Computed values

InCr3S5 [C2/m] was studied in r2SCAN meta-GGA, where its largest spin magnetic moment in an atom-centered sphere equals 2.76 μB.